Computed values

Formula  Symmetry  System  Theory  Remark  Result
Cs<sub>3</sub>PtAu<sub>2</sub>  P6<sub>3</sub>/mmc  -  r2SCAN+rVV10, for the best-conducting or the mean polarisation  -  lowest plasmon resonance energy (max-conductivity or avg. polarization) 4.71 eV
BaCd  Pm-3m  -  r2SCAN, for the best-conducting or the mean polarisation  above a zero of ε1 at 3.35 eV that is too damped to count  lowest plasmon resonance energy (max-conductivity or avg. polarization) 7.73 eV
ScTe  P63/mmc  wavelength: 800, thickness: 10  r2SCAN, for the best-conducting or the mean polarisation  -  lowest plasmon resonance energy (max-conductivity or avg. polarization) 2.06 eV
Au<sub>4</sub>GaSn<sub>3</sub>Sb  R3m  wavelength: 633, thickness: 10  PBEsol, for the best-conducting or the mean polarisation  -  lowest plasmon resonance energy (max-conductivity or avg. polarization) 13.14 eV
Y6B7F6  C2/m  -  r2SCAN+rVV10, for the best-conducting or the mean polarisation  above a zero of ε1 at 0.70 eV that is too damped to count  lowest plasmon resonance energy (max-conductivity or avg. polarization) 13.04 eV
NaSrNiGa  Cmcm  -  r2SCAN, for the best-conducting or the mean polarisation  -  lowest plasmon resonance energy (max-conductivity or avg. polarization) 5.49 eV
Li<sub>2</sub>Zr<sub>5</sub>S<sub>8</sub>  C2/m  -  r2SCAN, for the best-conducting or the mean polarisation  -  lowest plasmon resonance energy (max-conductivity or avg. polarization) 2.30 eV
LuPdGe  P-62m  -  r2SCAN, for the best-conducting or the mean polarisation  -  lowest plasmon resonance energy (max-conductivity or avg. polarization) 15.91 eV
ScNiSi<sub>3</sub>  Cmmm  -  r2SCAN+rVV10, for the best-conducting or the mean polarisation  -  lowest plasmon resonance energy (max-conductivity or avg. polarization) 18.34 eV
YThTe<sub>4</sub>I  Amm2  -  r2SCAN+rVV10, for the best-conducting or the mean polarisation  -  lowest plasmon resonance energy (max-conductivity or avg. polarization) 16.02 eV
CsMo3S3  P63/m  wavelength: 633, thickness: 10  r2SCAN+rVV10, for the best-conducting or the mean polarisation  -  lowest plasmon resonance energy (max-conductivity or avg. polarization) 0.84 eV; photon energy at which the imaginary part of the interband dielectric function reaches 1 (highest-conductivity polarization or polarization average) 2.10 eV
BaAg<sub>2</sub>  P6/mmm  -  r2SCAN, for the best-conducting or the mean polarisation  -  lowest plasmon resonance energy (max-conductivity or avg. polarization) 7.52 eV
SrPdIn2  Cmcm  -  r2SCAN, for the best-conducting or the mean polarisation  -  lowest plasmon resonance energy (max-conductivity or avg. polarization) 10.92 eV
Ba2GaSiC6  P-6m2  wavelength: 800, thickness: 10  PBEsol, for the best-conducting or the mean polarisation  -  lowest plasmon resonance energy (max-conductivity or avg. polarization) 7.94 eV
Na<sub>5</sub>Sb<sub>4</sub>  I4/mmm  -  r2SCAN+rVV10, for the best-conducting or the mean polarisation  -  lowest plasmon resonance energy (max-conductivity or avg. polarization) 12.36 eV
Zr<sub>3</sub>Pt  Pm-3n  -  r2SCAN+rVV10, for the best-conducting or the mean polarisation  -  lowest plasmon resonance energy (max-conductivity or avg. polarization) 13.08 eV
Ca<sub>2</sub>ThS<sub>3</sub>  C2/m  -  r2SCAN, for the best-conducting or the mean polarisation  above a zero of ε1 at 1.84 eV that is too damped to count  lowest plasmon resonance energy (max-conductivity or avg. polarization) 12.15 eV
Li<sub>3</sub>Sr<sub>2</sub>Al  P6<sub>3</sub>/mmc  wavelength: 300, thickness: 10  PBE, for the best-conducting or the mean polarisation  -  lowest plasmon resonance energy (max-conductivity or avg. polarization) 8.80 eV
MgTiPd<sub>2</sub>  Fm-3m  -  r2SCAN, for the best-conducting or the mean polarisation  above a zero of ε1 at 2.06 eV that is too damped to count  lowest plasmon resonance energy (max-conductivity or avg. polarization) 9.99 eV
Sc<sub>4</sub>Pd<sub>3</sub>Pt  Im-3m  wavelength: 633, thickness: 10  PBEsol, for the best-conducting or the mean polarisation  above a zero of ε1 at 2.41 eV that is too damped to count  lowest plasmon resonance energy (max-conductivity or avg. polarization) 10.69 eV
4Hb-TaS<sub>2</sub>  -  wavelength: 633, thickness: 10  r2SCAN+rVV10, for the best-conducting or the mean polarisation  above a zero of ε1 at 1.45 eV that is too damped to count  lowest plasmon resonance energy (max-conductivity or avg. polarization) 22.15 eV
LiMgHg  I4mm  -  r2SCAN, for the best-conducting or the mean polarisation  -  lowest plasmon resonance energy (max-conductivity or avg. polarization) 9.31 eV
LiZrNi<sub>2</sub>  Fm-3m  -  r2SCAN, for the best-conducting or the mean polarisation  above a zero of ε1 at 1.90 eV that is too damped to count  lowest plasmon resonance energy (max-conductivity or avg. polarization) 14.32 eV
Zr<sub>3</sub>Se<sub>4</sub>  Cmmm  wavelength: 633, thickness: 10  PBEsol, for the best-conducting or the mean polarisation  -  lowest plasmon resonance energy (max-conductivity or avg. polarization) 19.05 eV